Computed values

| Formula | Space group | System | Theory | Remark | Energy of substitution [eV] |
|---|---|---|---|---|---|
| BiVS4 | P-6m2 | Pb_Bi defect, 1-in-4 replacement | LDA | doubtful: it includes the strain energy of another functional's geometry | -0.39 |
| Ti8CN3 | Cmmm | S_N defect (site 2 of 2), 1-in-6 replacement | PBEsol | - | 2.14 |
| SnMoS4 | P-6m2 | Mo-site vanadium, 1-in-4 replacement | r2SCAN+rVV10 | doubtful: it includes the strain energy of another functional's geometry | -0.13 |
| Hf2CS | R-3m | Br_S defect, 1-in-7 replacement | PET-OMat-S (machine-learned potential) | - | 2.26 |
| Pd5InAs | P4/mmm | Co_Pd defect (12-fold site), 1-in-20 replacement | PET-OMat-S (machine-learned potential) | - | 1.56 |
| FeCr2S4 | I4_1/amd | Co_Cr defect, 1-in-8 replacement | r2SCAN | doubtful: it includes the strain energy of another functional's geometry | 1.60 |
| In4Al2As5Sb | P1 | Ge_Al defect (site 1 of 2), 1-in-4 replacement | PET-OMat-S (machine-learned potential) | - | 1.18 |
| Sn3S2Se4 | P3m1 | Hf_Sn defect (site 3 of 3), 1-in-12 replacement | rev-vdW-DF2 | doubtful: it includes the strain energy of another functional's geometry | -2.48 |
| Na3Sn | I4/mmm | Pb substituting for Sn, 1 in 8 | PET-OMat-S (machine-learned potential) | - | 0.03 |
| Ta2O5 | Pbam | Hf_Ta defect, 1-in-8 replacement | PBEsol | doubtful | 0.56 |
| wurtzite ZnTe | P63mc | Bi substituting for Te, 1 in 18 | r2SCAN | doubtful: it includes the strain energy of another functional's geometry | 2.16 |
| Sn5Ge | P1 | Al_Sn defect (site 8 of 10), 1-in-20 replacement | MACE-MPA-0 (machine-learned potential) | - | 0.22 |
| trigonal Te | P3121 | Bi substituting for Te, under +1.2% of biaxial strain in the (0001) plane, 1 in 27 | PBE | doubtful: it includes the strain energy of another functional's geometry | -0.13 |
| defect chalcopyrite HgGa2S4 | - | In_Hg defect, 1-in-5 replacement | r2SCAN | - | 0.11 |
| WMoS3Se | P3m1 | Bi substituting for Se, 1 in 4 | PET-OMat-S+D3(BJ) (machine-learned potential) | - | 1.64 |
| ordered Sn0.5Ge0.25Si0.25 | P3m1 | Sb_Si defect (next to 4 Sn), 1-in-8 replacement | LDA | - | 0.33 |